Computed values

We ran r2SCAN+rVV10 on Sr6Sn2NS in Fm-3m and found that its states at the Fermi level is 0.60 per eV per atom. When Y₂Ru₂Ir₃B₄ in Fmmm, No. 69 is calculated with r²SCAN, the computed band gap with spin-orbit coupling is 0.00 eV. We ran r²SCAN on Y3Cu2 in P4/mbm and found that its interband ε2 (3 eV) is 9.3 and its interband ε2 (5 eV) is 5.3. We ran r²SCAN on Pt₅GaSn in P4/mmm, No. 123 and found that its mean Bader charge (Pt) is -0.43 e, its mean Bader charge (Ga) is 0.88 e and its mean Bader charge (Sn) is 1.29 e. When Zr4GaP in P4/mcc is calculated with r²SCAN, the computed band gap is 0.00 eV. We ran r²SCAN on CrNi₉Sb₂ in P4/mmm, No. 123 and found that its states at the Fermi level is 0.72 per eV per atom. When Ca₂Rh₅SnB₂ in P4/mbm, No. 127 is calculated with r²SCAN, the nearest neighbours (Rh–B) is 2.19 Å, the nearest neighbours (Rh–Sn) is 2.77 Å and the nearest neighbours (Ca–B) is 2.80 Å. When the Mössbauer hyperfine parameters of 193Ir in LaIr₂GaP in P4/nmm, No. 129 is calculated with r²SCAN, the mean isomer shift against Ir metal is 0.03 mm/s.